Computed values

Q: What does HSE give for LaY2SiO5N (Cmc21, No. 36)?
A: The computed electronic band gap is 4.89 eV.

Task: estimate the r2SCAN+U result for Cu2Ti3Ta2O13 (C2/c, No. 15).
Answer: computed electronic band gap 1.05 eV

Q: What does r²SCAN give for K2(NO2)(NO3) (Pmn21, No. 31)?
A: The computed electronic band gap is 2.93 eV.

Q: What does r²SCAN give for Ac2GaAlO6 (P21/m, No. 11)?
A: The computed electronic band gap is 4.28 eV.